Computed values

Formula & Space group & Method & Result \\
\hline
CaTiO$_3$ & #74 & r2SCAN meta-GGA & hole effective mass along [100] 1.2 m₀; hole effective mass along [001] 1.3 m₀; effective mass of holes in the b direction 19 m₀ \\
C12H13N2O8V & P-1 & r²SCAN+rVV10 & hole eff. mass (2° from a) 14 m₀ \\
C$_2$H$_6$N$_8$O$_3$Pb & #14 & r²SCAN+rVV10 & hole effective mass m$_h$* at 10° from [001] 4.7 m₀; effective mass of holes in the b direction 12 m₀; hole mass 10° off the bc-plane normal 17 m₀ \\
C$_5$H$_{11}$Cl$_2$N$_3$ & #4 & r²SCAN+rVV10 & hole effective mass along [101] 4.2 m₀; effective mass of holes in the b direction 16 m₀; hole eff. mass (28° from a) 34 m₀ \\